Simulation summary

At the HSE level, a vacant B site (VB) in NaBS2O8 in P2/c shows a (2-/3-) thermodynamic transition level above the valence band edge of 3.65 eV and a (2-/3-) thermodynamic transition level below the conduction band edge of 4.59 eV.
At the r²SCAN level, BaZn2V2O8(0001) surface in P-3 (outermost layer O, subsurface Zn) shows an out-of-plane displacement of outer oxygen atoms (positive away from the slab centre) of 0.00 angstrom.